{"compound": "3C-GaP", "system": "substitutional Au impurity at the Ga site (AuGa), charge +1, spin 3/2, about Td symmetry, nucleus: Ga with 4 P at 2.36 Å, 7.7 Å from the atom with the most spin, mean of 12 alike", "method": "DFT-HSE06", "remark": "the ground state is unsure; the isotropic part lacks core polarization", "principal ⁶⁹Ga hyperfine value (smallest in size) [MHz]": 0.04, "principal ⁶⁹Ga hyperfine value (middle in size) [MHz]": 0.05, "principal ⁶⁹Ga hyperfine value (largest in size) [MHz]": 1.94}
{"compound": "wurtzite GaN", "space_group": "P63mc, #186", "system": "In–Li defect pair (InGa–LiGa), charge -1, spin 1/2, about Cs symmetry, nucleus: Ga with 4 N at 1.88 to 1.97 Å, 3.85 Å from the atom with the most spin, mean of 2 alike", "method": "DFT-HSE06", "remark": "the isotropic part lacks core polarization", "principal ⁶⁹Ga hyperfine value (smallest in size) [MHz]": -8.06, "principal ⁶⁹Ga hyperfine value (middle in size) [MHz]": -8.90, "principal ⁶⁹Ga hyperfine value (largest in size) [MHz]": -9.13}
{"compound": "zinc-blende GaAs", "space_group": "F-43m", "system": "N on As's site next to S on As's site, charge 0, spin 1/2, about Cs symmetry, nucleus: Ga with 1 N at 2.05 Å and 3 As at 2.48 to 2.51 Å, 3.38 Å from the atom with the most spin", "method": "DFT-HSE06", "remark": "this charge is never the stable one; probably depends on the cell's size; the isotropic part lacks core polarization", "principal ⁶⁹Ga hyperfine value (smallest in size) [MHz]": 297, "principal ⁶⁹Ga hyperfine value (middle in size) [MHz]": 300, "principal ⁶⁹Ga hyperfine value (largest in size) [MHz]": 317}
{"compound": "β-Ga2O3", "system": "Li–Li defect pair (Li_Ga–Li_i), charge 0, spin 1/2, on the Ga site with 4 O at a mean 1.84 Å, about C1 symmetry, nucleus: Ga with 4 O at 1.82 to 1.87 Å, 3.26 Å from the atom with the most spin", "method": "DFT-HSE06", "remark": "a lower, rearranged state exists; the isotropic part lacks core polarization", "principal ⁶⁹Ga hyperfine value (smallest in size) [MHz]": -15.6, "principal ⁶⁹Ga hyperfine value (middle in size) [MHz]": -16.9, "principal ⁶⁹Ga hyperfine value (largest in size) [MHz]": -17.2}